{"compound": "Al5AsSb4", "space_group": "R3m", "system": "at 1.5 GPa", "method": "HSE06", "remark": "without LO-TO splitting", "highest Γ-point phonon frequency [cm-1]": 372}